Calculated properties

We ran HSE06 hybrid DFT on hexagonal CaPt<sub>3</sub>Al<sub>2</sub> [P6/mmm, hexagonal] and found that its ΔH<sub>f</sub> is -1.2 eV atom⁻¹.

We ran PET-MAD-S 1.6 (machine-learned potential) on SrS3 [P-421m] and found that its ΔH<sub>f</sub> is -1.2 eV atom⁻¹.

We ran HSE06 hybrid DFT on tetragonal Cu<sub>5</sub>Al<sub>11</sub> [P4mm, tetragonal] and found that its ΔH<sub>f</sub> is -0.1 eV atom⁻¹.

When hexagonal SrPdP [P6<sub>3</sub>/mmc, hexagonal] is calculated with BLYP (remark: doubtful: it includes the strain energy of another functional's geometry), the ΔH<sub>f</sub> is -1.0 eV atom⁻¹.

When CsRbCd2SbAs [P1] is calculated with HSE06 hybrid DFT, the ΔH<sub>f</sub> is -0.5 eV atom⁻¹.

When trigonal LiMg<sub>2</sub>Ni<sub>3</sub>H<sub>9</sub> [P-3m1, trigonal] is calculated with RPA@r2SCAN, the ΔH<sub>f</sub> is -0.1 eV atom⁻¹.

We ran DFT (PBEsol) on monoclinic CdZn<sub>3</sub>S<sub>2</sub>Se<sub>2</sub> [Cm, monoclinic] and found that its ΔH<sub>f</sub> is -0.7 eV atom⁻¹.

We ran HSE06 hybrid DFT on tetragonal Mo<sub>4</sub>Rh<sub>5</sub>Zn [P4/mmm, tetragonal] (remark: doubtful: it includes the strain energy of another functional's geometry) and found that its ΔH<sub>f</sub> is -0.3 eV atom⁻¹.